Simulation summary

Hf2GaC [R3m, #160], substitutional tin impurity at the gallium site, 1 out of 7; r2SCAN+SOC; D(E) averaged from about 0.4 eV below to about 0.4 eV above EF 0.304 states/eV per atom